DFT results

TaV5Pt2 (space group P-4m2)
functional: r2SCAN meta-GGA
volume: 14.5 Å3/atom

C20H12O5W (space group P-1)
functional: r²SCAN+rVV10
volume: 11.0 Å3/atom

Y3RuRh (space group P21/c, monoclinic)
functional: r2SCAN meta-GGA
volume: 23.2 Å3/atom

Ba3BiSc2O9 (space group P-3m1, trigonal)
functional: r2SCAN meta-GGA
volume: 14.7 Å3/atom

SbSeBr (space group Pnma, orthorhombic)
functional: r²SCAN+rVV10
volume: 29.3 Å3/atom

GdB12 (space group Fm-3m, cubic)
functional: r2SCAN meta-GGA
volume: 8.1 Å3/atom

Li3Ti3VO8 (space group C2/m, monoclinic)
functional: r²SCAN+U
volume: 9.9 Å3/atom

Na7NbP4 (space group Pmn21)
functional: r2SCAN meta-GGA
volume: 22.2 Å3/atom